Simulation summary

Crystal, Symmetry, Theory, Density of states at the Fermi level with spin-orbit coupling [per eV per atom]
ThCr2Si2-type SrPd2Sb2, -, r2SCAN, 0.36
Ta5WMo6, Immm, r2SCAN, 0.47
Ba12Pt2Au5, C2/m, r2SCAN, 0.73
La4Sb2N, I4/mmm, r2SCAN+rVV10, 0.61
SrCu2Sb2, P4/nmm, r2SCAN, 0.29
LaHfGe, I4/mmm, r2SCAN, 0.53
La2Au5Zn3, Ibam, r2SCAN, 0.47
CaLaPd4Sn2, P-6m2, r2SCAN, 0.55